Calculated properties

Hf2NbVO8F2 (space group Cm), at 4 GPa by GLLB-SC => calculated band gap 5.0 eV